Calculated properties

compound	space group	method	bulk modulus [GPa]
triclinic (BF₃)(SOClF)(CF₄)₂	P1	r2SCAN+D4	7